DFT results

a-SiO2 (4.1 OH/nm²), band of the Si-O stretch of O bonded to Hf and Si (the lower in wavenumber of 2 such; 3 modes per cell) at the reacting site after the step O-H* + (O)2Hf(NEtMe)2* → (O)3Hf(NEtMe)* + HNEtMe (earlier: Hf(NEtMe)4 binds at O-H and loses NEtMe as HNEtMe, then the grafted group loses NEtMe as HNEtMe to another O-H), cell covering 1.5 square nanometres by rev-vdW-DF2 (remark: such values missed their lab check in r2SCAN+rVV10; one small patch, and a learned potential made the glass; the product may have lower forms) -> harmonic band position averaged over modes with intensities as weights 936 cm^-1